Computed values

TaNbC (P3m1) by PBEsol => lowest q = 0 optical phonon frequency ν$_{opt}$ (minus sign if imaginary) 149.1 cm^-1